Calculated properties

Calculations on a 2D sheet of Mo2S3Se [Pm, No. 6] (2 monolayers) with PBE+D3(BJ) (remark: doubtful) yield an electron affinity of 4.17 eV. Calculations on the (001) surface of K2SnTe3 [Cmce] (4.4 Å film) with PBE yield an electron affinity of 3.93 eV. Calculations on the (101) surface of Bi2O2Se [I4/mmm] (7.5 Å film) with PBE yield an electron affinity of 3.05 eV. Calculations on a (100)-oriented surface of BaFe2P2O8 [P-1, No. 2] (12.1 Å thick) with PBE yield an electron affinity of 4.51 eV.